Simulation summary

We ran r²SCAN with independent particles and HSE06's gap, at 589 nm on orthorhombic calcium scandate (space group Cmcm, #63) (gap: HSE06, wavelength: 589, thickness: 500) and found that its refractive index at 589 nm, if that lies below the direct gap is 2.01 and its birefringence at 589 nm, if that lies below the direct gap is 0.043.

When monoclinic AlC2LiN4 (space group C2/c, #15) is calculated with r²SCAN+rVV10, the volume is 9.7 Å³/atom.